DFT results

LDA run on SnPbSTe (11-20) surface (R3m, no. 160), film 4.3 angstroms in thickness finished: electron affinity = 3.82 eV
GGA-PBEsol run on HfZrO4 (HZO) (P21/m, no. 11), (010) face, film 5.4 angstroms in thickness finished: electron affinity = 2.33 eV
GGA-PBEsol run on SiGeC2 (100) surface (P-4m2, no. 115), 7.9-Å-thick slab passivated with hydrogen finished: electron affinity = 2.75 eV
LDA run on WSSe (P-3m1, no. 164), sheet, layer count 4 finished: electron affinity = 3.88 eV
RPBE run on ZnHgS2 (11-20) surface (P3m1, no. 156), film 7.9 angstroms in thickness finished: electron affinity = 4.13 eV
GGA-PBE run on MgC2 (magnesium acetylide) (I4/mmm, no. 139), (001) face, film 16.9 angstroms in thickness finished: electron affinity = 4.79 eV
HSE06 run on AlN (aluminum nitride), (110) film, ≈11 Å thick, Al → B substitution at the outermost Al sites finished: electron affinity = 4.84 eV
PW91 run on Cd2SSe (11-20) surface (R-3m, no. 166), film 8.0 angstroms in thickness finished: electron affinity = 4.81 eV
r2SCAN+D3(BJ) run on rhombohedral tungsten disulfide, sheet, layer count 2 (remark: doubtful) finished: electron affinity = 3.96 eV
GGA-PBE run on GeSe, S substituting for Se in a sheet, 1 in 18 finished: electron affinity = 3.38 eV
PBE0@PBE run on AlGaInP3 (010) surface (Cm, no. 8), film 4.0 angstroms in thickness finished: electron affinity = 2.99 eV
r2SCAN+rVV10 run on BiSbSeTe2 (P21/m, no. 11), sheet, layer count 2 finished: electron affinity = 4.44 eV